- Rh-Al compound Rh$_{3}$Al [I4/mmm], Hg$_{Al}$ defect, site fraction 1/8: LDA electronic DOS in a window of about ±0.4 eV centered on the Fermi energy 0.901 states/eV per atom